Calculated properties

crystal; space group; case; functional; remark; change in relaxed work of separation per Cu atom (bulk-to-surface segregation energy, negative if embrittling) [eV]; relative change in relaxed cleavage energy compared with the pristine crystal [%]
Ru (elemental ruthenium); P63/mmc; cleavage along a (0001) plane doped with Cu at Ru sites, Cu coverage 5.26 atoms nm⁻² or 1 per 3 primitive 1×1 cells, no net cell charge, cleavage through a 2.13 Å interlayer gap; r2SCAN+rVV10 on r2SCAN geometries; the same calculation in r2SCAN missed its lab check; -0.91; -11.8